Calculated properties

1. orthorhombic FeNiB (Ima2): vdW-DF-cx D(E) averaged from about 0.2 eV below to about 0.2 eV above EF 0.789 states/eV per atom, spin polarization around the Fermi energy -35.10 %, maximum local spin moment 1.870 Bohr magnetons
2. dhcp Al: SCAN D(E) averaged from about 0.2 eV below to about 0.2 eV above EF 0.391 states/eV per atom, average vF 13.20 10⁵ m/s
3. CoSi2, (110) film, about 9 Å thick: vdW-DF-C09 D(E) averaged from about 0.2 eV below to about 0.2 eV above EF 0.561 states/eV per atom
4. NbSSe (P-3m1), sheet, 1 layer: PBEsol D(E) averaged from about 0.2 eV below to about 0.2 eV above EF 0.887 states/eV per atom
5. cubic TiNi2Al (Fm-3m): PBE D(E) averaged from about 0.2 eV below to about 0.2 eV above EF 0.875 states/eV per atom, average vF 3.016 10⁵ m/s
6. tetragonal TaMoN (P4/nmm), (100) surface plane, film 7.7 angstroms in thickness: r²SCAN D(E) averaged from about 0.2 eV below to about 0.2 eV above EF 0.648 states/eV per atom
7. BiCrS2Br2 (Pmm2): LDA D(E) averaged from about 0.2 eV below to about 0.2 eV above EF 0.265 states/eV per atom, spin polarization around the Fermi energy 99.92 %, maximum local spin moment 3.342 Bohr magnetons
8. fcc Cu: LDA D(E) averaged from about 0.2 eV below to about 0.2 eV above EF 0.293 states/eV per atom, average vF 11.09 10⁵ m/s
9. monoclinic PdNiTe4 (C2/m), (010) surface plane, film 8.0 angstroms in thickness: PBE D(E) averaged from about 0.2 eV below to about 0.2 eV above EF 0.637 states/eV per atom
10. Bi2Te3-type In2Te3 (R-3m): PBE+D3(BJ) D(E) averaged from about 0.2 eV below to about 0.2 eV above EF 0.272 states/eV per atom
11. FeB (I41/amd), (110) surface, 6.2 Å film: r²SCAN D(E) averaged from about 0.2 eV below to about 0.2 eV above EF 0.502 states/eV per atom, spin polarization around the Fermi energy -41.50 %, maximum local spin moment 2.190 Bohr magnetons
12. B20 PtAl (P2_13), (001) surface plane, film 4.9 angstroms in thickness: r²SCAN D(E) averaged from about 0.2 eV below to about 0.2 eV above EF 0.491 states/eV per atom
13. Zr3Ti2N5 (C2/m), (100) surface, 14.2 Å film: PBE D(E) averaged from about 0.2 eV below to about 0.2 eV above EF 0.478 states/eV per atom
14. SrSi, (100) film, thickness of about 9 Å, with substitution of the outermost Sr by Sc: PBE D(E) averaged from about 0.2 eV below to about 0.2 eV above EF 1.098 states/eV per atom
15. C54-TiSi2, (001) surface plane, film 17.0 angstroms in thickness: vdW-DF-cx D(E) averaged from about 0.2 eV below to about 0.2 eV above EF 0.484 states/eV per atom
16. tetragonal SrAu2As2 (P4/nmm): PBEsol D(E) averaged from about 0.2 eV below to about 0.2 eV above EF 0.372 states/eV per atom
17. tetragonal YInN2 (P4/mmm): PBE (remark: doubtful) D(E) averaged from about 0.2 eV below to about 0.2 eV above EF 0.034 states/eV per atom
18. MgSnAs2 (R3m): vdW-DF-cx (remark: doubtful) D(E) averaged from about 0.2 eV below to about 0.2 eV above EF 0.085 states/eV per atom
19. Mo4SSeTe6 (Pm), sheet, 2 layers: r²SCAN D(E) averaged from about 0.2 eV below to about 0.2 eV above EF 0.287 states/eV per atom
20. 2H-CaGe2: PBE+D3(BJ) D(E) averaged from about 0.2 eV below to about 0.2 eV above EF 0.116 states/eV per atom
21. gamma-Ni, (001) surface plane, film 5.2 angstroms in thickness: LDA D(E) averaged from about 0.2 eV below to about 0.2 eV above EF 1.553 states/eV per atom, spin polarization around the Fermi energy -77.69 %, maximum local spin moment 0.742 Bohr magnetons
22. tetragonal Ta2Ga3 (P4/m), (100) surface plane, film 9.5 angstroms in thickness: PBEsol D(E) averaged from about 0.2 eV below to about 0.2 eV above EF 0.534 states/eV per atom
23. orthorhombic WMo (Cmmm): WC+SOC D(E) averaged from about 0.2 eV below to about 0.2 eV above EF 0.533 states/eV per atom, average vF 7.463 10⁵ m/s
24. monoclinic NiTi (P2_1/m), (010) surface plane, film 8.0 angstroms in thickness: r2SCAN+rVV10 D(E) averaged from about 0.2 eV below to about 0.2 eV above EF 0.983 states/eV per atom